Computed values

Compound	Case	Functional	Remark	Initial-state oxygen 1s core-electron binding energy minus its mean value in the film without defects [eV]	ΔEB(O 1s, initial state) with respect to the same site in the defect-free cell [eV]
InGaZnO4 in a low-density amorphous state at 5.53 g/cm³	O atom (bonded to 1 In, 1 Ga and 2 Zn; 3.27 Å from the defect) at an O vacancy (charge +2; the missing O was bonded to 2 In and 1 Ga; nearest metals In at 2.5 Å, Ga at 3.0 Å, In at 3.0 Å, Zn at 3.1 Å and In at 3.3 Å)	r2SCAN	not checked against measurements; a learned potential made the glass; without the cell's charged background, about 0.2 eV higher per unit of positive charge; with the core hole its sign may differ	-0.16	0.21